optB88-vdW gives SnPbSi3CGe4 [Cm] (remark: doubtful: the cell and its end members may not have kept one structure) an energy of mixing from Sn2Si3CGe4 and Pb2Si3CGe4 in the Cm structure of 21.42 meV/atom.